Calculations on a neutral germanium-on-tin antisite in hexagonal ordered Sn0.25Ge0.75 (P6_3mc) (32-atom simulation cell) with revPBE yield a DOS within ~0.4 eV of EF of 0.074 states/eV per atom.
With r2SCAN meta-GGA, we obtain for monoclinic TaMoO4 (P2_1/c) a DOS within ~0.4 eV of EF of 0.450 states/eV per atom.
Calculations on monoclinic NiSbTe4 (P2/m) with DFT (PBE) yield a DOS within ~0.4 eV of EF of 0.580 states/eV per atom.
Calculations on orthorhombic Ru6Ga5Al (Pmmm) with r2SCAN meta-GGA yield a DOS within ~0.4 eV of EF of 0.738 states/eV per atom.
Calculations on a neutral gallium vacancy in tetragonal Zr2Ga (I4/mcm) (24-atom simulation cell) with r2SCAN meta-GGA yield a DOS within ~0.4 eV of EF of 0.919 states/eV per atom.
With DFT (PBE), we obtain for orthorhombic osmium (Cmcm) a DOS within ~0.4 eV of EF of 0.625 states/eV per atom, a directionally averaged bare plasma frequency of 8.357 eV and a ρ × λ (directional average) of 5.605 10⁻¹⁶ Ω m².
With r2SCAN meta-GGA, we obtain for rhombohedral WSiC2 (R3m) a DOS within ~0.4 eV of EF of 0.371 states/eV per atom.
With SCAN, we obtain for Ga4Sb3As (P-43m) (remark: doubtful) a DOS within ~0.4 eV of EF of 0.030 states/eV per atom.
Calculations on a neutral N vacancy (next to 3 Ta and 1 W) in TaWN2 (P3m1) (under +0.8% of biaxial strain in the (0001) plane, 32-atom cell) with DFT (PBE) yield a DOS within ~0.4 eV of EF of 0.479 states/eV per atom.
Calculations on monoclinic ordered Pt3Si0.5Ge1.5 (C2/m) with DFT (PBEsol) yield a DOS within ~0.4 eV of EF of 0.351 states/eV per atom and a formation energy referenced to the Cmcm phases of Pt3Ge2 and Pt3Si2 of 6.230 meV/atom.
Calculations on Fe substituting for Ni (site 2 of 2) in CoNi3Si8 (P4/mmm) (1 in 12) with DFT (PBEsol) yield a DOS within ~0.4 eV of EF of 0.165 states/eV per atom.
With PBE+rVV10L, we obtain for NbW2S4Se2 (Cm) a DOS within ~0.4 eV of EF of 0.310 states/eV per atom.